Calculations on Ru migration by the interstitial mechanism in TiTaN2 (space group I41/amd) (an ordered alloy) with optB86b-vdW on r2SCAN geometries (remark: not checked against measurements) yield an E_m along [010] of 0.72 eV, a migration barrier in all three dimensions of 0.82 eV and a solution energy at the highest saddle point, relative to bulk Ru of 8.82 eV.

Calculations on interstitial carbon (C(i)) diffusion in MnP-type nickel monosilicide (space group Pnma) (path: the lowest for long-range travel along one line) with RPBE (remark: not checked against measurements) yield an E_mig of 0.84 eV.

Calculations on gallium diffusion by exchange with a vacancy in NiAl (nickel monoaluminide) (space group Pm-3m) (on Al's site, paired with a vacancy of Al) with r2SCAN (remark: not checked against measurements; an upper bound; activation energies built on it missed their lab check) yield a migration barrier in all three dimensions of 2.08 eV and a peak energy of the highest impurity–vacancy exchange step, measured from the most strongly bound impurity–vacancy pair of 1.69 eV.

With PBEsol, we obtain for diffusion of the Si self-interstitial along the Σ9 (221)[1-10] symmetric tilt grain boundary in fluorite CoSi2 (remark: not checked against measurements) an E_m along [1-10] of 0.73 eV.

With RPBE, we obtain for diffusion of the Co self-interstitial along the coincidence interface of Si-terminated CoSi2(111) with Ta-terminated WC-type TaN(0001) (matched at 7:12 surface cells, rotated by 10.9°, TaN strained by -2.2% and -2.2%) (remark: the same calculation in r2SCAN missed its lab check; an idealized interface; may depend on the cell's width) an E_m along [-101] of 1.93 eV, an E_m along [1-21] of 1.93 eV, a migration barrier along the easiest direction, referenced to bulk of -0.39 eV and a migration barrier in the easiest direction minus the bulk's, plus the segregation energy of -0.46 eV.

With r2SCAN, we obtain for germanium diffusion by exchange with a vacancy in TiSi2 (titanium disilicide) (space group Fddd) (on Si's site, paired with a vacancy of Si, axes a < b < c) (remark: not checked against measurements; activation energies built on it missed their lab check) an E_m in the (001) plane of 0.56 eV, an upper-bound activation energy for migration in three dimensions of 0.80 eV and a peak energy of the highest impurity–vacancy exchange step, measured from the most strongly bound impurity–vacancy pair of 0.37 eV.

With HSE06 on r2SCAN geometries, we obtain for Ru migration by the interstitial mechanism in HfB2 (space group P6/mmm) (remark: not checked against measurements; a hybrid on so coarse a k-mesh is unreliable in a metal) an E_m in the (001) plane of 2.81 eV.

With PBEsol, we obtain for the palladium self-interstitial (Pd(i)) in Al3 Pd2 (space group P-3m1) (remark: the same calculation in r2SCAN missed its lab check on diffusion in compounds; a lower path may exist) a migration barrier along c of 4.68 eV and an activation energy for diffusion along c (formation + migration), stoichiometric crystal at 300 °C of 5.15 eV.

Calculations on the CuAl(001) surface Al vacancy (C2/m, Al/Cu-terminated) (ideal cut, lowest-energy termination, cell with β = 125°) with r2SCAN (remark: this method missed its lab check on pure metals' adatoms; its lowest form is Cu vacancy plus Cu on Al's site) yield a migration barrier parallel to [0-10] of 0.99 eV, an activation energy for diffusion along [0-10] (formation + migration), stoichiometric crystal at 300 °C of 1.93 eV and a saddle-point energy E_sp for jumps parallel to [0-10], measured from the unreconstructed defect of 0.77 eV.

Calculations on interstitial tungsten (W(i)) diffusion in Mo2C (dimolybdenum carbide) (space group Pbcn) (axes a < c < b) with RPBE on r2SCAN geometries (remark: not checked against measurements; a lower path may be missing) yield an E_m in the (001) plane of 0.97 eV, a migration barrier in all three dimensions of 1.06 eV, a solution energy at the highest saddle point, relative to bulk W of 6.91 eV and a migration barrier for purely interstitial diffusion, without occupying a host lattice site of 0.76 eV.

With PBEsol, we obtain for diffusion of the pair of substitutional As and a vacancy on Si sites in bulk diamond-cubic Si (charge 0) (remark: not checked against measurements) an E_mig of 0.97 eV.

Calculations on Co migration by the interstitial mechanism in HfZrO4 (space group Pc) (an ordered alloy, path: the lowest for long-range travel along one line, charge 0) with HSE06 (remark: not checked against measurements) yield an E_mig of 1.74 eV.

With PBEsol, we obtain for the Al adatom on Al-terminated D513 Cu2Al3(0001) (top atoms shifted to the lowest form found in the cut's own cell) (remark: the same calculation in r2SCAN missed its lab check on pure metals' adatoms; this form of the face wouldn't be stable in equilibrium) an energy barrier to migration of 0.80 eV.

With PBEsol, we obtain for a single aluminum atom adsorbed on the Sc-terminated (100) facet of Al2Sc in the C15 phase (ideal cut, lowest-energy termination) (remark: the same calculation in r2SCAN missed its lab check on pure metals' adatoms; this ideal face wouldn't be stable in equilibrium) a migration barrier E_m along the slower of two orthogonal in-plane axes of 1.14 eV and an activation barrier for surface hopping along the faster of two axes at right angles of 1.04 eV.

With RPBE, we obtain for diffusion of the Si vacancy along the coincidence interface of tetragonal MoSi2(110) with β-Si3N4(0001) (matched at 3:1 surface cells, rotated by 29.9°, Si3N4 strained by 3.1% and 2.8%) (remark: the same calculation in r2SCAN missed its lab check; an idealized interface) an E_m along [-111] of 1.16 eV, a migration barrier in the plane, perpendicular to [-111] of 1.16 eV, a migration barrier along the easiest direction, referenced to bulk of 0.63 eV and a migration barrier in the easiest direction minus the bulk's, plus the segregation energy of 0.10 eV.

Calculations on interstitial chlorine (Cl(i)) diffusion in theta-alumina (path: the lowest for long-range travel along one line, charge -1) with r2SCAN (remark: not checked against measurements) yield an E_mig of 0.44 eV, a migration volume (positive if pressure raises the barrier) of 0.9 Å³, a rate of change of the diffusion barrier with equibiaxial tensile strain in the (001) plane of -187 meV/% and a strain sensitivity of the diffusion (migration) barrier, ∂E_m/∂ε, uniaxial stress along [100], tension positive of -188 meV/%.

With PBEsol on r2SCAN geometries, we obtain for interstitial indium (In(i)) diffusion in WSi2 (tungsten disilicide) (space group I4/mmm) (remark: not checked against measurements; a lower, disordered structure isn't counted) an E_m in the (001) plane of 1.91 eV and an upper-bound activation energy for migration in three dimensions of 3.69 eV.

With HSE06, we obtain for interstitial carbon (C(i)) diffusion in cubic boron nitride (path: the lowest for long-range travel, charge 0) (remark: not checked against measurements) an E_mig of 1.91 eV.

With optB86b-vdW on r2SCAN geometries, we obtain for interstitial gold (Au(i)) diffusion in Mo2N (dimolybdenum nitride) (space group I41/amd) (remark: not checked against measurements; the host's order may not be its lowest; the perfect host can distort, which makes this less sure; a lower, rearranged form of the interstitial may be missing; the whole cell distorts, so it may depend on the cell's size) an E_m in the (001) plane of 2.03 eV, a migration barrier in all three dimensions of 2.15 eV and a solution energy at the highest saddle point, relative to bulk Au of 7.50 eV.

Calculations on diffusion of the pair of substitutional Cu and a vacancy on N sites along the Σ3 (112)[1-10] symmetric tilt grain boundary in rock-salt TiN with r2SCAN (remark: not checked against measurements; a path might leave an antisite behind) yield an E_m along [11-1] of 5.13 eV, a migration barrier along the easiest direction, referenced to bulk of -0.24 eV and a migration barrier in the easiest direction minus the bulk's, plus the segregation energy of -4.37 eV.

With r2SCAN, we obtain for diffusion of the interstitial O along the Σ3 (111)[1-10] symmetric tilt grain boundary in CsCl-type RuAl (remark: not checked against measurements) an E_m along [1-10] of 1.29 eV, an E_m along [11-2] of 1.29 eV, a migration barrier along the easiest direction, referenced to bulk of -0.31 eV and a migration barrier in the easiest direction minus the bulk's, plus the segregation energy of -0.92 eV.

With RPBE, we obtain for the V vacancy on Si/V-terminated C40 VSi2(0001) (ideal cut) (remark: the same calculation in r2SCAN missed its lab check on pure metals' adatoms; a lower path may exist; uses lower magnetic states in which it wasn't relaxed; this ideal face wouldn't be stable in equilibrium; the path runs obliquely to this direction) a migration barrier E_m along the slower of two orthogonal in-plane axes of 2.21 eV and an activation barrier for surface hopping along the faster of two axes at right angles of 2.21 eV.

Calculations on interstitial copper (Cu(i)) diffusion in β-gallium oxide (path: the lowest for long-range travel along one line, charge +2) with PBEsol (remark: not checked against measurements) yield an E_mig of 0.20 eV.

With RPBE, we obtain for an aluminum vacancy (VAl) in Al8 Mo3 (space group C2/m) (cell with β = 101°) (remark: the same calculation in r2SCAN missed its lab check on diffusion in compounds; the path runs obliquely to this direction) a migration barrier along c of 1.02 eV and an activation energy for diffusion along c (formation + migration), stoichiometric crystal at 300 °C of 2.93 eV.